According to HSE06 (partly with r2SCAN force constants) + T-matrix, lanthanum on the zinc site (La_Zn) in IGZO (space group R3m, No. 160) (ordered approximant, net defect charge +1 e) (remark: not checked against measurements; the defect's scattering is probably a little low; a charged defect's resonance can depend on the cell's size; the real, disordered material conducts heat much less well) has a lowest resonant phonon-scattering frequency (sharp or broad, from the scattering phase shifts) of 1.9 THz.
According to r2SCAN+rVV10, a C atom (in C2H3O2; bonded to 3 H and C) of the adsorbed product of the step OH* + AcOH → OAc* + H2O on SnO2(110) (rutile), hydroxylated, with 4.7 terminal OH/nm² and 4.7 bridging OH/nm² (at a coverage of 0.78/nm²) (remark: the product may have lower forms) has a bond length C-H of 1.09 Å, a bond length C-C of 1.50 Å and a height above the adsorbate-free surface's top heavy atom of 2.3 Å.
According to optB88-vdW on rev-vdW-DF2 geometries, an ordered monolayer of the aminosilane C14H16F17NSi (O-H* + R-SiMe2(NMe2) → O-SiMe2R* + HNMe2, R = 1H,1H,2H,2H-perfluorodecyl) on hydroxylated wurtzite ZnO(0001), with 5.6 bridging OH per nm² (remark: not checked against measurements; the polar slab has an unscreened field; a small difference, which magnifies errors) has a reaction energy per added molecule (on going from 2.22 to 2.77 per nm², negative if favourable) of -2.6 eV.
At the HSE level, O-site N near the a-SiO2/a-InGaZnO4 interface (distance to interface 1 = 5.5 Å, in a-SiO2, Si coordination number 2) (remark: one site in one model; this method missed its lab check) shows an isotropic N-14 hyperfine coupling of the atom with the most spin (charge state 0) of 24.5 MHz.
According to DD-PBE0 on HSE06 geometries, the magnesium–carbon complex (Mg_Si–C_Si) in beta-trisilicon tetranitride (charge -1, spin 1/2, about C1 symmetry, nucleus: Si with 4 N at 1.68 to 1.75 Å, 3.25 Å from the atom with the most spin) (remark: the isotropic part lacks core polarization) has an isotropic ²⁹Si hyperfine coupling a of 12.4 MHz and an axial ²⁹Si hyperfine coupling b (A∥ = a + 2b) of -0.65 MHz.
According to RPBE//r2SCAN+rVV10, the ligand transfer F* + SiCl2(CH3)2 → Cl* + SiFCl(CH3)2, which hands Cl to a top Li atom (originally bonded to 5 F) on LiF(100) (1.18 nm² cell) (remark: r2SCAN+rVV10 missed its lab check on barriers; a lower path may exist; the product has a lower form) has an overall barrier (largest rise from any state to a later one, desorption included) of 1.38 eV.
According to GGA-PBEsol, rutile TiO2 with 1 Ti replaced by Lu and 1 interstitial hydrogen in a supercell of 16 formula units (minimum-energy configuration among those tried, relaxed to σ = 0, SG P1, ideal rutile axes a ≤ b, one domain, 0 K, constant strain) (remark: the same calculation in r2SCAN+rVV10 missed its lab check; the rutile cell can't hold a distortion that may lower it; seems to include a switch that may be irreversible; the cell is polar, so this may be a frozen ferroelectric's response; undoped rutile TiO2 comes out much too soft) has a permittivity between fields of ±1 MV/cm (along c) of 327, a polarization induced by 1 MV/cm (along c, in the stiffer sense) of 18.24 μC/cm², an energy density stored at 1 MV/cm (along c, in the stiffer sense) of 7.74 J/cm³, a polarization induced by 1 MV/cm (along c, in the softer sense) of 39.56 μC/cm² and an energy density stored at 1 MV/cm (along c, in the softer sense) of 14.19 J/cm³.
According to optB88-vdW on rev-vdW-DF2 geometries, an ordered monolayer of the alcohol C10H5F17O (R-OH → RO* + H*, R = 1H,1H,2H,2H-perfluorodecyl, H* on a surface anion) on bare (001) surface of the monoclinic polymorph of HfO2 (1-molecule cell, 1.9 molecules/nm²) (remark: this kind of calculation missed its lab check; such changes were mostly too negative; the surface may rebuild to a lower form; the reference surface relaxed to a lower form) has a change in work function on coating (the step in the vacuum level, with no band bending) of -0.60 eV.
At the r2SCAN+rVV10 level, the band of the rock of CH3 bonded to Pt (mixed with the bend of CH bonded to two C and Pt; 5 modes per cell) at the reacting site after the step Pt(MeCp)Me3 → Pt(MeCp)Me2* + Me* on Ru(0001) with a (2×2) O adlayer at quarter-monolayer coverage in hcp hollows (computational cell 1.0 nm² in area) (remark: the product may have lower forms) shows a share of the named motion in the band of 68 %.
At the LDA level, cerium-doped Hf0.5Zr0.5O2 in the polar Pca2_1 phase, Ce on 12.5% of cation sites ((111)-oriented film at -2% epitaxial strain, biaxial, one Hf14Zr14Ce4O64 special quasirandom structure, uniform switching through the t-phase) (remark: the same calculation in r2SCAN+rVV10 missed its lab check; real films switch at far lower fields) shows an intrinsic coercive field from the path's steepest slope (forward) of 8.1 MV/cm and an intrinsic coercive field from the path's steepest slope (backward) of 6.3 MV/cm.
According to HSE, the germanium–carbon complex (Ge_Al–C_O) in α-aluminium oxide (space group R-3c, No. 167) (charge 0, spin 1/2, about C1 symmetry, nucleus: Al with 5 O at 1.88 to 2.03 Å and 1 C at 1.91 Å, 1.91 Å from the atom with the most spin) has a quadrupole coupling eQVzz/h of ²⁷Al of -13.4 MHz, a field-gradient asymmetry η of 0.20, a net spin on the atom (in its Voronoi cell) of 0.010 electrons, a net s spin on the atom (in its PAW sphere) of -0.003 electrons, a net p spin on the atom (in its PAW sphere) of -0.001 electrons and a net d spin on the atom (in its PAW sphere) of 0.004 electrons.
According to LC-ωPBE-D3(BJ)/SMD//B3LYP-D4, hydrolytic Si–O cleavage facilitated by aqueous H2PO4⁻ in a Si(OSiH3)3-OH cluster representing SiO2 (associative pathway, 3 additional explicit waters, etchant concentration 1 mol/L) (remark: this method missed its lab check; in ωB97M-V/SMD it lies below a neighboring minimum, so is no barrier from that side) has a Gibbs energy of the third transition state relative to the separated reactants (H transfer, 25 °C) of 51.0 kJ/mol.
At the r2SCAN+rVV10 level, HfCp(NMe2)3 adsorbed on hydroxylated monoclinic ZrO2(-111), with 4.5 bridging OH per nm² (non-dissociative adsorption, θ = 0.75 nm⁻²) (remark: not checked against measurements; partly dissociated, with a bond stretched by over 18%; at best metastable, as a reacted form is lower in r2SCAN+rVV10; a bond of the surface opens) shows an adsorption energy (negative if bound) of -1.81 eV.
According to PBEsol on HSE06 geometries, the antimony–platinum complex (Sb_Si–Pt_Si) in diamond cubic elemental silicon (space group Fd-3m, No. 227) (charge 0, spin 1/2, about Cs symmetry, nucleus: Si with 1 Pt at 2.33 Å and 3 Si at 2.33 to 2.36 Å, 2.33 Å from the atom with the most spin) (remark: the isotropic part lacks core polarization) has an isotropic ²⁹Si hyperfine coupling a of -63.4 MHz and an axial ²⁹Si hyperfine coupling b (A∥ = a + 2b) of -18.9 MHz.
At the HSE06 + a hydrogenic model with r2SCAN's band mass level, a silver interstitial (Ag_i) in In3AlAs4 (space group P-43m, No. 215) (atomically ordered alloy) (remark: a lower state may be missing; spin-orbit coupling matters here, and is left out; less sure for a partly filled d or f shell; this method missed its lab check) shows a transition level above valence band (+1/0) of 1.04 eV and a transition level below conduction band (+1/0) of 0.00 eV.
At the r2SCAN+rVV10 level, one He atom in In2O3 with an amorphous structure (at one cell's bottleneck, in a ring of 3 In and 3 O atoms, centred 1.84 Å from the nearest atom of the undisturbed glass, closest contact He to O 1.99 Å) (remark: a learned potential made the glass; bonds of the glass change) shows a length of the hop over the barrier of 3.7 Å, a largest net move of an atom of the glass in the hop over the barrier of 0.2 Å, a barrier of that single hop from its shallower side (at coarser settings) of 1.09 eV and a barrier of that single hop from its deeper side (at coarser settings) of 1.43 eV.
At the r2SCAN+rVV10//rev-vdW-DF2 level, MoOBr3 adsorbed on Si-terminated Mo5Si3(110) (remark: the same calculation in rev-vdW-DF2 missed its lab check on binding energies) shows a harmonic free energy of adsorption at 10 Pa (200 °C) of -2.22 eV, a harmonic free energy of adsorption at 10 Pa (300 °C) of -1.90 eV and a harmonic free energy of adsorption at 10 Pa (400 °C) of -1.58 eV.
At the GGA-PBEsol level, the band of the S-H stretch of weakly hydrogen-bonded SH bonded to Ge (one mode per cell) at the reacting site before the step S-H* + SiMe3(NMe2) → S-SiMe3* + HNMe2 on Ge(100)-(2×1), with one SH and one H on each dimer, and every SH on the same side of the row (1.3 nm² cell) (remark: not checked against measurements; rough, from few k-points) shows an infrared intensity (per cell, summed over both in-plane directions) of 260 km/mol.
At the HISS + transition-state theory with a kT/h prefactor level, a Si dangling bond (backed by three Si, a centre of the Pb family) near the interface of SiO2 on Si0.75Ge0.25(110) strained to Si (0.9 Å into the Si0.75Ge0.25 from interface 1, total charge 0, reaction: Si-H + H′2 → Si-H′ + HH′) (remark: one path at one site in one model; the same calculation in HSE06 missed its lab check) shows a log10 of the zero-point-corrected forward rate per second (at 125 °C) of -22.7, a log10 of the zero-point-corrected forward rate per second (at 400 °C) of -7.9, a log10 of the zero-point-corrected reverse rate per second (at 125 °C) of -22.4 and a log10 of the zero-point-corrected reverse rate per second (at 400 °C) of -7.7.
At the r2SCAN+rVV10 level, the band of the antisymmetric Hf-O stretch of OH bonded to Hf (one mode per cell) at the reacting site before the step Hf-O-H* + Zr(NMe2)4 → Hf-O-Zr(NMe2)3* + HNMe2 (earlier: HfCl4 binds at O-H and loses Cl as HCl, then H2O replaces the grafted group's Cl with OH, releasing HCl (three times)) on SiO2(101) (α-cristobalite, 4.9 single silanols/nm²) (computational cell 1.6 nm² in area) shows a mean length of the stretching bonds of 2.026 Å and a Cartesian force constant between the bond's two atoms (along the bond) of 14.5 eV/Å².
At the r2SCAN+rVV10 level, the band of the Ir-H stretch of IrH bonded to 9 Ir (one mode per cell) at the reacting site after the step Pt(MeCp)Me3 → C9H15Pt* + H* (Pt(MeCp)Me3 dissociates at a C-H bond of the ring's methyl) on Ir(111), with a quarter layer of O in fcc hollows (2×2) (1.0 nm² cell) (remark: such values missed their lab check in r2SCAN+rVV10; the product may have lower forms) shows a harmonic wavenumber of 2188 cm-1, an anharmonic wavenumber (Morse estimate) of 2104 cm-1 and a harmonic wavenumber with D in place of H of 1551 cm-1.
According to DD-r2SCAN, cobalt on the titanium site (Co_Ti) in tetragonal strontium titanium oxide (space group I4/mcm, No. 140) (total magnetic moment 3 μB for q = 0 and 4 μB for q = -1, metastable configuration at q = 0) (remark: depends on the cell's size; may include a distortion of the host itself) has a mass-weighted displacement ΔQ between the charge states (0/-1) of 2.86 amu^½ Å and a largest displacement of an atom between the charge states (0/-1) of 0.22 Å.
At the r2SCAN+rVV10 with HSE06 band edges level, rhenium on the arsenic site (Re_As) in arsenic(III) selenide (space group C2/m, No. 12) (4i Wyckoff site, 6 Se neighbours, mean distance 2.68 Å) (remark: spin-orbit coupling matters here, and is left out; less sure for a partly filled d or f shell; a charge may not be stable; this method missed its lab check) shows a transition level above valence band (+2/+1) of 0.21 eV and a transition level below conduction band (+2/+1) of 0.85 eV.
According to r²SCAN, the silicon–silicon complex (Si_Hf–Si_Hf) in hafnon (hafnium orthosilicate) (most favourable atomic arrangement for each defect charge) (remark: not checked against measurements) has a lowest principal value of the elastic dipole (positive if it expands the crystal) (charge -2, Fermi level at the valence band top) of 13.5 eV, a middle principal value of the elastic dipole (positive if it expands the crystal) (charge -2, Fermi level at the valence band top) of 14.9 eV and a highest principal value of the elastic dipole (positive if it expands the crystal) (charge -2, Fermi level at the valence band top) of 24.8 eV.